Computed values

Compound & Space group & Case & Theory & Remark & Result \\
\hline
Sm2SbO2 & I4/mmm & - & PBEsol & - & volume 20.2 Å³/atom \\
Ba2Ga3Si3In2 & C2 & - & r2SCAN-L & doubtful: it includes the strain energy of another functional's geometry & formation energy -0.25 eV/atom \\
Co4AlIn2Ge & Pmmm & +4.5% biaxial strain in the (001) plane, other dimensions held & CHGNet 0.3.0 (machine-learned potential) & without LO-TO splitting & highest zone-center phonon 241 cm-1 \\
BaPt3Cu2 intermetallic & P6/mmm & - & r²SCAN & - & volume 18.0 Å³/atom \\